Calculated properties

Si(110) with adsorbed H covering the rest of the surface, band of the Si-H stretch of SiH bonded to three Si (one mode per cell) at the reacting site after the step SiH2CH3* → SiH* + CH4(g) (at two bonded surface atoms (Si-SiH2CH3 and Si-H)), 1.3 nm² supercell
functional: DFT-PBEsol
remark: not checked against measurements; the product may have lower forms; rough, from few k-points
infrared intensity (per cell, summed over both in-plane directions): 62 km/mol

InGaZnO4 (amorphous, low density, 5.53 g/cm³), O atom (bonded to 2 Ga and 1 Zn; 2.88 Å from the defect) at an O vacancy holding two H (charge 0; as two H on metals; the missing O was bonded to 1 In and 2 Ga; nearest metals Ga at 1.6 Å, In at 2.2 Å, Ga at 2.5 Å, Zn at 2.9 Å and Ga at 3.6 Å)
functional: DFT-r2SCAN
remark: such values missed their lab check; a learned potential made the glass
quadrupole coupling C_Q of ¹⁷O: 4.82 MHz
field-gradient asymmetry η: 0.10

gas-phase reaction CHCCHCO → CHCCH + CO
functional: a collision-limit estimate on r2SCAN-D4//PBE0-D3(BJ) with Lindemann falloff
remark: not checked against measurements; the products need a change of spin
log10 of an upper bound on the rate constant in s⁻¹ (300 °C, in 100 Pa of N2): -4.5

amorphous In-Ga-Zn oxide (In:Ga:Zn = 1:1:2), O atom (bonded to 2 In and 1 Zn; 2.93 Å from the defect) at interstitial H (charge -1; as a hydroxyl; nearest metals Ga at 2.3 Å, Zn at 2.4 Å, Zn at 2.5 Å, Zn at 2.5 Å and In at 3.1 Å)
functional: DFT-r2SCAN
remark: such values missed their lab check; a learned potential made the glass; it may ionize in a larger cell; metals trap two of the electrons, and in HSE06 such forms are almost never as stable as charge +1
quadrupole coupling C_Q of ¹⁷O: 5.76 MHz
field-gradient asymmetry η: 0.31

hexafluoroacetylacetone (enol) adsorbed on 4H-SiC(0001), with one OH on each top Si atom, undissociated, 1.02 molecules/nm²
functional: rev-vdW-DF2//r2SCAN+rVV10
remark: not checked against measurements; an idealized termination
adsorption energy (negative if bound): -0.53 eV

bare rutile TiO2(110), etch step PF3(g) → F (on 1 Ti) + PF2 (on 1 O and 1 Ti) (PF3 breaking its P-F bond), 1.15 nm² cell
functional: transition-state theory on HSE06-D3(BJ)//r2SCAN+rVV10
remark: not checked against measurements; sensitive to the slab's thickness
log10 of the rate of crossing the barrier in s⁻¹ (from the gas at 1 Torr, per free site, 25 °C): -5.2
log10 of the rate of crossing the barrier in s⁻¹ (from the gas at 1 Torr, per free site, 250 °C): -2.5
log10 of the rate of crossing the barrier in s⁻¹ (from the gas at 1 Torr, per free site, 600 °C): -0.8
log10 of the rate constant of crossing the barrier in s⁻¹ (from the adsorbed state, 25 °C): -3.3
log10 of the rate constant of crossing the barrier in s⁻¹ (from the adsorbed state, 250 °C): 3.3
log10 of the rate constant of crossing the barrier in s⁻¹ (from the adsorbed state, 600 °C): 6.9

threefold-coordinated Si atom bonded to two Si and one O, close to the interface of ZrO2/SiO2 on Si(001), 0.6 Å below the upper SiO2/Si(001) interface (interface 1), in the Si
functional: DFT-HSE06
remark: one site in one model; shallow levels aren't counted
stable charge with the Fermi level at the VBM of Si: 1 e
stable charge with the Fermi level at the CBM of Si: 0.00 e

bare β-Ga2O3 (010) surface, surface Ga atom (bonded to 3 O, and to O of the adsorbate; 0.1 Å above the adsorbate-free surface's top heavy atom) beside reacted acetylacetone (enol) (split into C5H7O2 (on Ga) and H (on O)), adsorbed at an areal density of 0.73/nm²
functional: r2SCAN on r2SCAN+rVV10 geometries
remark: the surface is metastable, as it has a lower form; other products may be lower
Bader charge of Ga (ground state): 1.96 e
Bader charge of Ga (with the core hole, counting its charge): 2.35 e

bare Co(0001), C atom (in C4H9S; bonded to 2 H, C and S) of reacted BuSH (split into C4H9S (on Co) and H (on Co)), coverage 1.19 per nm²
functional: PBEsol ΔSCF on r2SCAN+rVV10 geometries
remark: its lab check passed, but had no case like this; other products may be lower
core-level C 1s binding energy (from the Fermi level, calibrated to one measured line): 284.65 eV

Sc substituting for Al paired with O substituting for N at the 180° domain wall on (11-20) in wurtzite AlN, IDB in the armchair configuration, complex in the +1 charge state occupying (0.333, 0.667, 0) and (-0.333, 0.333, 0) of the nonpolar parent structure, one every 107 Å² of wall, wall moves with no bowing or kinks allowed
functional: PBEsol on r2SCAN+rVV10 geometries
remark: not checked against measurements
barrier for the same area of wall without the defect: 1.873 eV

amorphous phase of In-Ga-Zn-O with 3:1:2 cation stoichiometry, O atom (bonded to 3 In and 1 Zn at 1.99 to 2.39 Å), quenched structure 6, no defects
functional: LAK on r2SCAN geometries
remark: such values missed their lab check; a learned potential made the glass
quadrupole coupling C_Q of ¹⁷O: -1.52 MHz

an isolated pair of neutral Ge and As atoms, lowest electronic state found, head-on collision, by centre-of-mass energy
functional: scalar-relativistic MP2
remark: not checked against measurements
distance of closest approach (at 1 eV): 1.693 Å
distance of closest approach (at 3 eV): 1.625 Å
distance of closest approach (at 10 eV): 1.476 Å
distance of closest approach (at 30 eV): 1.272 Å
distance of closest approach (at 100 eV): 1.016 Å
distance of closest approach (at 300 eV): 0.803 Å